Computed values

DFT-r2SCAN gives Ga4ScZr2HfSb4 (Imm2) a volume of 22 Å³/atom. MS0 predicts that SrTa2O6 (P-31m) has an energy relative to the P4/mmm structure of -2.88 meV/atom. rVV10 gives W2VS3Se3 (Cm) an energy of formation of -0.7 eV/atom. DFT-r2SCAN predicts that ZnSrOTe (P6_3mc) (under biaxial strain of -1.5% in the (10-10) plane) has a lowest optical phonon at the zone centre (negative if imaginary) of 45.31 cm⁻¹, a mean electronic relative permittivity of 5.491 and a long-wavelength refractive index (mean over directions) of 2.343. DFT-r2SCAN predicts that HgMgLi2F6 (R3) has a volume of 11 Å³/atom. optB88-vdW gives W4Te5Se3 (Cm) (remark: doubtful: it includes the strain energy of another functional's geometry) an energy of mixing from WSe2 and WTe2 in the P63/mmc structure of 19.26 meV/atom. SCAN gives Ag4SiGeSe6 (Cm) (remark: doubtful: it includes the strain energy of another functional's geometry) an energy of formation of -0.2 eV/atom. EAM (force field) gives ZrNi6Al (P4/mmm) (+3% biaxial strain in the (110) plane, other dimensions held) a lowest optical phonon at the zone centre (negative if imaginary) of 91.97 cm⁻¹.